Simulation summary

compound; symmetry; theory; density [g/cm³]; energy above competing phases [meV/atom]
GaY5Si6O21; No. 5; PBE0; 4.12; 22